DFT results

r2SCAN gives Ir₂KO₆ [P3̄1m] a bulk modulus B0 of 59 GPa.
r2SCAN gives InNi₂Y₂ [P4/mbm] a D_calc of 6.85 g/cm3, an E_hull (compound itself excluded from the hull) of 34 meV/atom, a cohesive energy Ec of 4.49 eV per atom and a density of states at the Fermi energy of 0.62 per eV per atom.
r2SCAN gives lacunar spinel Ta₄GaSe₈ a D_calc of 8.32 g/cm3, an E_hull (compound itself excluded from the hull) of 6 meV/atom and a cohesive energy Ec of 5.10 eV per atom.
r2SCAN+rVV10 gives ZnYPO(101̄4) [R3̄m] a surface energy of 0.9 J/m².
r2SCAN gives Co₄Fe₅Ge [C2/m] a mean interband contribution to Im ε between 800 and 2500 nm of 38.5, a mean absorption cross section per unit volume of a small sphere in water at wavelengths from 700 to 1350 nm of 5.0 μm² per μm³ and a mean absorption cross section per unit volume of a small sphere in water at wavelengths from 400 to 700 nm of 13.7 μm² per μm³.
HSEsol predicts that MoOF3 [P21/c] has a calculated smallest direct band-gap energy Eg,dir of 3.30 eV, a calculated band gap with SOC of 3.08 eV, a D_calc of 3.87 g/cm3 and an E_hull (compound itself excluded from the hull) of 1 meV/atom.
r2SCAN gives Sr4GaSi3 [Amm2] a ΔHf of -0.6 eV per atom.
r2SCAN predicts that PbMg₂N [P3̄m1] has a cell volume per atom of 18 Å³ per atom.
r2SCAN gives GaSiO₃ [P3̄1m] a LTC in the direction of easiest heat flow at 300 K from the phonon Boltzmann equation at the r2SCAN level of 29.23 W/m·K.
Boltzmann equation in r2SCAN predicts that SnPdF₆ [R3̄] has a ratio of coherence conductivity κc to total lattice thermal conductivity κL at 300 K (BTE with the r2SCAN functional) of 5.29 % and a mean relative phonon linewidth at 300 K (r2SCAN) of 3.3 %.
r2SCAN gives AlTe (aluminum monotelluride) [P6̄m2] a calculated smallest direct band-gap energy Eg,dir of 2.30 eV.
r2SCAN gives Zn₂Cu₄Dy(3 1 2) [I4/mmm] a WF of 3.8 eV.
r2SCAN predicts that ZrSi2-type hafnium digermanide(0 2 1) has a surface energy of 1.0 J/m².
r2SCAN gives Heusler AlZrPd₂(1 1 1) a WF of 4.6 eV.
r2SCAN predicts that Zn₇CaO₈ [P3m1] has a static εr of 9.
Boltzmann equation in r2SCAN predicts that ZnCdMg₂O₄ [I4̄2m] has a ratio of coherence conductivity κc to total lattice thermal conductivity κL at 300 K (BTE with the r2SCAN functional) of 1.14 %, a ratio of maximum to minimum directional lattice thermal conductivity at 300 K from the Boltzmann transport equation with the r2SCAN functional of 1.77, a worst-direction phonon thermal conductivity kph at 300 K (Boltzmann transport, r2SCAN) of 14.43 W/m·K, an average phonon linewidth-to-frequency ratio at 300 K from the Boltzmann transport equation with r2SCAN of 0.87 % and an average lattice thermal conductivity at 300 K (r2SCAN) of 21.8 W/m·K.